## Hg3BiI3 (mercury bismuth iodide) (space group Pm, #6), [010] axis strained uniaxially by -4.5%
r2SCAN+rVV10 results
E_strained − E_unstrained: 3.696 meV/atom
σ (uniaxial, tension positive): -0.668 GPa

## Zr2Pt2GaBi (space group I-42d)
DD-r2SCANH+SOC results
calculated band-gap energy: 1.18 eV

## Hg2GeSiAs4 (space group Fmm2)
MVS results
calculated band-gap energy: 0.00 eV

## rock-salt GaAs (space group Fm-3m), on the lattice of GaP
DFT-HSE06 results
electronic density of states near the Fermi level (within about 0.2 eV): 0.430 states/eV per atom
⟨v_F⟩: 10.53 10⁵ m/s

## Nb3CrN4 (space group R-3m)
DFT-r2SCAN results
atomic volume: 10.3 Å^3/atom

## PdSn intermetallic (space group Pnma, #62)
LAK results
electronic density of states near the Fermi level (within about 0.2 eV): 0.223 states/eV per atom

## Ag2O (silver oxide) (space group R-3m, #166)
rev-vdW-DF2 results
E_f: -0.06 eV per atom
measured: Ag2O (Pn-3m): formation enthalpy -30.56 kJ/mol (298 K)

## Mn6SiC2F6 (space group P-31m, #162)
r2SCAN+rVV10 results
E_f: -1.43 eV per atom